When a single gas-phase pair of neutral S and Ti atoms (lowest electronic state found, head-on collision, vs. center-of-mass energy) is calculated with scalar-relativistic PBE0 (remark: not checked against measurements), the r_min(E = 1000 eV) is 0.4566 angstrom and the r_min(E = 3000 eV) is 0.2985 angstrom.
We ran RPBE on rescaled r²SCAN geometries on O bound to the Si vacancy in TiSi (space group Pnma) (O neighboring 5 Ti, incl. Si vacancy formation, μ_O from O₂(g), μ_Si from pure Si) (remark: not checked against measurements) and found that its solution energy E_sol excluding zero-point energy is -1.23 eV and its zero-point-corrected dissolution energy (zero-point term from r²SCAN) is -1.21 eV.
When wurtzite Al₀.₇₅Sc₀.₂₅N with 8.33% B on the cation sublattice (biaxially strained (+1%) (0001) film, single Al₃₂Sc₁₂B₄N₄₈ SQS, coherent polarization reversal through the layered hexagonal phase) is calculated with DFT-LDA (remark: not checked against measurements), the energy barrier for polarization reversal is 132.4 meV per formula unit and the E_reversed − E_initial (dopants fixed in place) is 4.7 meV per formula unit.
When GaMe3 adsorbed on amorphous SiO2 with 4.1 Si-CH3 per nm² (coverage 0.69 per nm², intact) is calculated with r²SCAN+rVV10 (remark: one small patch, and a learned potential made the glass; at best metastable, as a reacted form is lower in r2SCAN+rVV10), the adsorbate net charge from Bader analysis is -0.01 e and the adsorption-induced vacuum level shift is 0.31 eV.
We ran DFT (r2SCAN) on a Ga atom (bonded to 5 O; 3.76 Å from the defect) at interstitial H (charge -1; as a hydroxyl; nearest metals In at 2.3 Å, Zn at 2.4 Å, In at 2.6 Å, In at 2.7 Å and In at 3.4 Å) in amorphous phase of In-Ga-Zn-O with 4:1:1 cation stoichiometry (remark: such values missed their lab check; a learned potential made the glass; it may ionize in a larger cell; metals trap two of the electrons, and in HSE06 such forms are almost never as stable as charge +1; includes a lasting rearrangement of the glass) and found that its nuclear quadrupole coupling constant C_Q of ⁷¹Ga is 16.1 MHz and its quadrupolar asymmetry parameter η_Q is 0.63.
We ran hybrid DFT (HSE06) on a Si dangling bond (backed by three Si) with Sb in place of the Si near the interface of HfO2 on Si(001) (0.7 Å into the Si from interface 2, the lower (001) face of Si against HfO2) (remark: one site in one model; shallow levels aren't counted) and found that its stable defect charge state q from VBM to CBM of Si is 0.00 e.
When a Ga atom (bonded to 4 O; 2.76 Å from the defect) at interstitial H (charge -1; as a hydroxyl; nearest metals Ga at 2.4 Å, Ga at 2.4 Å, Ga at 2.8 Å, Ga at 3.2 Å and Ga at 3.4 Å) in amorphous Ga2O3 is calculated with DFT (r2SCAN) (remark: not checked against measurements; a learned potential made the glass; metals trap two of the electrons, and in HSE06 such forms are almost never as stable as charge +1; includes a lasting rearrangement of the glass; without the cell's charged background, about 0.2 eV higher per unit of positive charge; with the core hole its sign may differ), the Ga 1s binding energy shift without final-state effects, relative to the Ga average in the defect-free film is -0.12 eV and the Ga 1s binding energy shift in the initial-state approximation, relative to the same atom without the defect is -0.05 eV.
When the gas-phase dissociative ionization e⁻ + SbH2(NEtMe) → SbH2 + NEtMe⁺ (rearranged) + 2 e⁻ is calculated with CCSD(T)//ωB97X-D3(BJ) (remark: not checked against measurements), the 0 K thermochemical threshold energy is 7.27 eV.
When SiClF₃ adsorbed on the Si/Ti termination of Ti₅Si₃(0001) is calculated with optB88-vdW//rev-vdW-DF2 (remark: the same calculation in rev-vdW-DF2 missed its lab check; the program warned about an electronic state; some starts fell apart, so it may be short-lived), the E_ads (negative if bound) is -1.86 eV and the formation energy referenced to gas-phase HF, SiH₄, HCl and H₂ is -6.68 eV.
We ran r²SCAN+rVV10 on the reaction PH3(g) → PH2* + H* (dissociative adsorption) at the two atoms of one dimer (bare Si and bare Si) on clean Si(001)-(2×1) with one Sn atom in the nearest equivalent top-layer site not bonded to the reaction site (surface supercell of 2.36 nm²) and found that its d(P–Si) at the TS (bond formed) is 2.28 angstrom, its d(H–Si) at the TS (bond formed) is 2.05 angstrom, its TS bond length of the P–H bond that is cleaved is 1.57 angstrom and its lower bound on the imaginary vibrational wavenumber of the transition state is 920 cm-1.
When a surface Mo atom (bonded to 10 Mo, and to O of the adsorbate; 0.1 Å above the adsorbate-free surface's top heavy atom) beside intact adsorbed RuCpEt(CO)2 on adsorbate-free Mo (110) facet (0.89 nm⁻² coverage) is calculated with r²SCAN on r²SCAN+rVV10 geometries, the Q_Bader of Mo (ground state) is 0.24 e and the QTAIM charge of Mo in the presence of the core hole, including the hole's charge is -0.19 e.
When gaseous CH2=CHCN⁺ (doublet, cation of: acrylonitrile) is calculated with ωB97X-D3(BJ), the stockholder (Hirshfeld) charge on the CH₂ group is 0.49 e, the stockholder (Hirshfeld) charge on the CH group is 0.29 e, the charge from Hirshfeld population analysis on the C atom with no H attached is 0.19 e, the N Hirshfeld charge is 0.04 e, the Hirshfeld spin density on the CH₂ group is 0.40 and the Hirshfeld spin density on the CH group is 0.22.
We ran B2GP-PLYP-D3(BJ)//ωB97X-D3(BJ) on gaseous TaCl(NH2) (name: amidochlorotantalum) (remark: not checked against measurements; a ground state's spin is unsure) and found that its vertical ionisation energy (VIE) is 7.24 eV, its first adiabatic ionization energy is 7.07 eV, its electron affinity E(optimized neutral) − E(optimized anion) is 0.90 eV and its E(neutral) − E(anion) at the anion's equilibrium geometry is 1.17 eV.
When the Langmuir–Hinshelwood reaction O* + H₂O* → 2 OH* on Rh(111) is calculated with harmonic transition-state theory on RPBE//rev-vdW-DF2, the lg(k_rev/s⁻¹) at 300 °C, site-normalised, unit coverages is 13.1.
We ran ωB97M-V//r²SCAN+rVV10 on AlCl3 adsorbed on Ge(110), with one H on each top Ge atom (coverage 0.74 per nm², intact) (remark: not checked against measurements; counts from the monomer, though the vapour can be largely dimers) and found that its adsorption energy E_ads (negative = exothermic) is -0.74 eV.
When the first transition state in the aqueous cleavage of the Si-N bond of Si(NHSiH3)(OSiH3)(OH)-NHSiH3 (a cluster model of silicon oxynitride) by water (3 further explicit waters, in pure water, associative path; at this point: Si-O forms and 2 H transfers) is calculated with ωB97M-V/SMD//B3LYP-D4, the Wiberg bond order between the central Si and the leaving N is 0.68, the IAO-derived charge of the silicon center is 1.77 e, the leaving N atom charge (IAO) is -1.16 e and the Si-O Wiberg bond order (forming bond) is 0.51.
We ran scalar-relativistic r²SCAN on a single gas-phase pair of neutral Al and Xe atoms (lowest electronic state identified) and found that its gap from the lowest to the next electron configuration found with the atoms 1.2 Å apart is 0.56 eV, its gap from the lowest to the next electron configuration found with the atoms 1.3 Å apart is 0.77 eV, its gap from the lowest to the next electron configuration found with the atoms 1.4 Å apart is 0.91 eV, its gap from the lowest to the next electron configuration found with the atoms 1.5 Å apart is 0.98 eV, its gap from the lowest to the next electron configuration found with the atoms 3 Å apart is 0.84 eV and its gap from the lowest to the next electron configuration found with the atoms 3.25 Å apart is 0.55 eV.
We ran B2GP-PLYP-D3(BJ)//ωB97X-D3(BJ) on the gas-phase dissociative ionization e⁻ + InMe(OMe)2 → In(OMe)2 + CH3⁺ + 2 e⁻ (remark: not checked against measurements) and found that its 0 K thermochemical threshold energy is 12.31 eV.
When polar orthorhombic (Pca21) ZrO2 with Mg on 3.12% of the cation sites and compensating vacancies on 1.56% of the O sites ((111) film at -1% biaxial strain, one quasi-random Zr31MgO63 cell, lowest unconstrained path found for polarization reversal in 32 formula units) is calculated with HSE06 on r²SCAN+rVV10 geometries (remark: not checked against measurements), the energy barrier for polarization reversal is 26.3 meV per formula unit.
When the reaction TiCp(NH)* + H* → Ti(NH)* + CpH* on N/Ti-terminated TiN(100) is calculated with harmonic transition-state theory on rev-vdW-DF2 (remark: this method missed its lab check on barriers; only an estimate, as no saddle converged), the log10 k_fwd (s⁻¹ per site, unit coverages) at 200 °C is -11.2, the log10 k_fwd (s⁻¹ per site, unit coverages) at 300 °C is -6.8, the log10 k_fwd (s⁻¹ per site, unit coverages) at 400 °C is -3.7 and the lg(k_rev/s⁻¹) at 300 °C, site-normalised, unit coverages is 11.8.
When the band of the O-H stretch of weakly hydrogen-bonded OH bonded to two Al (mixed with the O-H stretch of hydrogen-bonded OH bonded to two Al; one mode per cell) at the reacting site after the step O-H* + MoF6 → O-MoF5* + HF on hydroxyl-terminated α-Al₂O₃(0001) (15.3 μ-OH/nm²) (simulation cell of 1.4 nm²) is calculated with r²SCAN+rVV10 (remark: such values missed their lab check in r2SCAN+rVV10; the product may have lower forms; rough for a hydrogen-bonded group), the anharmonic frequency (Morse estimate) is 3605 cm-1.
We ran DFT (r2SCAN) on an O atom (bonded to 2 In and 1 Zn; 2.82 Å from the defect) at interstitial H (charge -1; as H on metal; nearest metals In at 1.7 Å, Ga at 2.9 Å, In at 3.0 Å, In at 3.4 Å and In at 3.4 Å) in amorphous phase of In-Ga-Zn-O with 3:1:2 cation stoichiometry (remark: such values missed their lab check; a learned potential made the glass; usually not the lowest form at this charge) and found that its ¹⁷O quadrupole coupling C_Q (eQV_zz/h) is 3.56 MHz and its quadrupolar asymmetry parameter η_Q is 0.19.
When interstitial H in NbN (space group P-6m2) (under 1 bar of H2, if no compound forms) is calculated with PBEsol on rescaled r²SCAN geometries (remark: not checked against measurements), the log10 of the hydrogen solubility (atoms per host atom) at 100 °C is -14.1, the log10 of the hydrogen solubility (atoms per host atom) at 400 °C is -9.5 and the log10 of the hydrogen solubility (atoms per host atom) at 800 °C is -7.5.
We ran harmonic transition-state theory on RPBE//rev-vdW-DF2 on AlH₃F(a) → AlH₂F(a) + H(a) on the Al-terminated (100) face of RuAl and found that its log10(k_1/s⁻¹), forward step, T = 200 °C is 4.5, its log10(k_1/s⁻¹), forward step, T = 300 °C is 6.1, its log10(k_1/s⁻¹), forward step, T = 400 °C is 7.3 and its lg(k_rev/s⁻¹) at 300 °C, site-normalised, unit coverages is 9.8.
We ran DFT (r2SCAN) on interstitial O in amorphous In-Ga-Zn-O with an In:Ga:Zn atomic ratio of 3:2:1 (site hosting a peroxide (O₂²⁻) unit at defect charge 0, one O lying 2.10 and 2.12 Å from two In atoms, the other 2.18 Å from Zn and 2.21 Å from In) (remark: a learned potential made the glass; not checked against measurements, and a related check on crystals missed; a single hole may be bound too weakly; one site in one model; a lower form of another sort isn't counted) and found that its trap depth E_c − E_t (1-/0) is 0.50 eV, its trap depth E_c − E_t (2-/1-) is 1.04 eV, its trap level E_t − E_v (1-/0) is 0.61 eV and its trap level E_t − E_v (2-/1-) is 0.07 eV.
When Cl atom loss from gaseous SiCl₂(AsH₃) upon electron attachment, with rearrangement of the SiCl(AsH₃)⁻ fragment is calculated with CCSD(T)//ωB97X-D3(BJ) (remark: not checked against measurements), the 0 K thermochemical threshold energy is 0.94 eV.
When the F interstitial at the (101) twin boundary of C54-type TiSi₂ (one solute per 0.80 nm² of boundary, lattice parameters ordered a < b < c) is calculated with DFT (PBEsol) (remark: not checked against measurements), the Rice-Wang change in cleavage work per impurity atom (negative when embrittling), impurity left in place on cleavage is -4.05 eV.
When 2H-WS2 (P63/mmc) with V on 4.17% of the W sites (7.7×10²⁰ cm⁻³) (bulk layered crystal, periodic array of neutral dopants, at the undoped r2SCAN+rVV10 lattice, no spin-orbit coupling) is calculated with HSE06 on r²SCAN+rVV10 geometries (remark: this method missed its lab check), the conductivity effective mass along c for the undoped host with rigid bands at the same hole concentration is 0.889 m₀ and the rigid-band basal-plane (⊥ c) hole optical mass of the dopant-free host at the same carrier concentration is 0.682 m₀.
When a ferroelectric o-phase (Pca21) Hf₀.₅Zr₀.₅O₂ (111) layer between two grounded Ru (0001) contacts (6 cation planes thick, ordered alloy, hcp Ru strained to fit the film, abrupt single-domain model, polarization counted from cubic fluorite, with 1/2 O added and 1/2 H added for each outermost cation at its top interface, polarized away from the top interface) is calculated with LDA on r²SCAN+rVV10 geometries (remark: the same calculation in HSE06 missed its lab check), the E_C − E_F at the interface that the polarisation points away from is 1.95 eV, the Schottky barrier for electrons Φ_Bn (P toward the contact) is 1.73 eV, the p-type Schottky barrier with polarisation pointing away from the interface is 2.02 eV and the p-type SBH (polarization into the interface) is 2.24 eV.
We ran r²SCAN+rVV10//rev-vdW-DF2 on CH₂CHCH₂ adlayer on Si-terminated RhSi(011), MnP structure type, axes chosen so that b < a < c (A = 1.58 nm²) (remark: not checked against measurements; lies above a mixture of thinner and denser layers in rev-vdW-DF2) and found that its average formation energy per adsorbate at a coverage of 6.9 nm⁻², relative to gas-phase CH₄ and H₂ is 3.27 eV.
We ran r²SCAN+rVV10 on the reaction Zr(NMe2)4 → Zr(NMe2)3* + NMe2* (with further changes of bonds; Zr(NMe2)4 = tetrakis(dimethylamido)zirconium) on hydroxylated monoclinic ZrO2(-111), with 4.5 bridging OH per nm² (1.33 nm² cell) (remark: not checked against measurements; other bonds change too) and found that its reaction energy from the separated reactants to the adsorbed products is -4.16 eV.
When an O atom (neighbours Zn at 2.00 Å (which has 4 O), Zn at 2.01 Å (4 O), Zn at 2.05 Å (4 O), In at 2.06 Å (4 O); 2.7 Å from the defect) at an O vacancy (charge +1; the missing O was bonded to 3 In; nearest metals In at 2.1 Å, In at 2.1 Å, In at 2.5 Å, Zn at 2.9 Å and In at 3.3 Å) in amorphous phase of In-Ga-Zn-O with 4:2:3 cation stoichiometry is calculated with LAK on r²SCAN geometries (remark: a learned potential made the glass; it may ionize in a larger cell; this form is never the stable one in HSE06), the s-like net spin within the atom's PAW radius is 0.010 electrons and the n_p↑ − n_p↓ within the atomic PAW sphere is 0.079 electrons.